Within WC, Sr2HfTiO6 (I4/m) (remark: doubtful: it includes the strain energy of another functional's geometry) is found to have a ΔE$_{mix}$ vs. I4/mcm SrTiO$_{3}$ and I4/mcm SrHfO$_{3}$ of 9.513 meV per atom.